Compound & Space group & System & Functional & Remark & Result & measured \\
\hline
L12 MnNi$_3$ & - & neutral interstitial C (C$_{i}$), Ni-rich limit, 32-atom supercell & DFT (PBEsol) & doubtful: it includes the strain energy of another functional's geometry & defect formation energy -0.32 eV & - \\
tetragonal ordered Rb$_{0.5}$Na$_{0.5}$Cl$_{0.5}$I$_{0.5}$ (1 1 0) surface & P4mm & 9.7 Å thick layer & HSE06@PBE & - & EA 1.65 eV & - \\
monoclinic magnesium metasilicate (MgSiO$_3$) & C2/m & - & WC & - & ΔH$_f$ -2.71 eV/atom & MgSiO3 (I): formation enthalpy -1548.9 kJ/mol (298.15 K, HF solution calorimetry) \\
β-indium(II) selenide & P6$_3$/mmc & 2D sheet, layer count 1 & r²SCAN+D3(BJ) & - & m$_e$* 0.20 m_e & - \\
triclinic TiGeSi$_2$N$_4$O$_2$ & P1 & - & HSE06 hybrid DFT & doubtful: it includes the strain energy of another functional's geometry & energy of mixing ΔE$_{mix}$ (reference states: GeSiN$_2$O and TiSiN$_2$O, both in space group Cm) 23.12 meV per atom & - \\
orthorhombic ordered W$_{0.5}$Mo$_{0.5}$N & Pmc2$_1$ & neutral vacant N site (VN) (next to 4 Mo and 2 W), 32-atom cell, μ$_i$ = μ$_i$(pure element) & optB88-vdW & doubtful: it includes the strain energy of another functional's geometry & defect formation energy 2.29 eV & - \\
orthorhombic RuNiGe$_2$ (1 0 0) surface & Pmn2$_1$ & 6.3 Å thick layer & DFT-LDA & - & vacuum work function 4.83 eV & - \\
monoclinic HgZn$_5$Te$_6$ (0 1 0) surface & Cm & 19.5 Å thick layer & HSE06@PBE & - & theoretical band gap 1.88 eV & - \\
rhombohedral ordered Cd$_{0.5}$Mg$_{0.5}$O & R$\bar{3}$m & - & DFT (PBEsol) & - & cell parameter a 3.142 angstrom; c-axis length 15.71 angstrom; calculated density 6.258 g/cc; nearest-neighbor distance averaged over all atoms 2.192 angstrom; separation of the closest pair of atoms 2.142 angstrom & - \\
tetragonal ordered Si$_{1.5}$Ge$_{0.5}$C (1 0 0) surface & I$\bar{4}$m2 & 4.9 Å thick layer & r2SCAN meta-GGA & - & nearest-neighbor distance averaged over all atoms 1.948 angstrom; film thickness measured between the outermost atomic centers 4.608 angstrom; separation of the closest pair of atoms 1.824 angstrom & - \\
ZrFePdSi2 & I-4m2 & Na substituting for Zr, 1 in 5 & DFT (PBE) & - & D(E) averaged from about 0.4 eV below to about 0.4 eV above E$_F$ 0.604 states/eV per atom & - \\
cuprite red copper oxide & - & - & HSEsol & - & theoretical maximum gap around the Fermi energy 1.997 eV; theoretical energy separation between the highest filled and lowest empty states 1.997 eV & band gap 2.17 eV (cuprite) \\